Calculated properties

[r2SCAN meta-GGA] Ba2Zr3RuF20 [P1] (remark: the magnetic order is undecided): net moment = 0.1 μB/atom
[r2SCAN meta-GGA] Al1 Ge15 O56 Sc16 [#166]: density = 5.12 g/cm³, energy above competing phases = 16 meV/atom, cohesive energy = 6.03 eV/atom, states at Fermi level = 0.21 per eV per atom
[r2SCAN meta-GGA] B6 Fe3 Th2 (221) [#65]: adsorption energy of O by r2SCAN = -1.716 eV
[r2SCAN meta-GGA] Ba7 O48 Pt8 Sr1 Te8 (0001) [#149]: surface energy = 0.9 J/m2